Calculated properties

According to rVV10, PdTeSe4 (C2/m) has a formation energy of -0.07 eV/atom.
According to LDA, Zr3SSe5 (P31m) (remark: doubtful: it includes the strain energy of another functional's geometry) has a formation energy of -1.39 eV/atom.